BaCoNiP2, film, in (100) orientation,, about 8 Å thick, with europium in place of the outermost barium
functional: DFT (PBEsol)
mean distance to the nearest neighbour: 2.336 Å
height between the outermost atoms: 5.978 Å
distance from a replaced site to the nearest atom of the rest of the film: 2.999 Å

Ga8P7As [Fmm2], Sb on the P site (SbP) (site 3 of 3), 1-in-14 replacement
functional: r2SCAN meta-GGA
lattice constant a: 7.812 Å
lattice constant b: 15.61 Å
lattice constant c: 11.03 Å
mean distance from the doped site to its 4 nearest neighbours: 2.561 Å
change in volume per atom: 2.308 %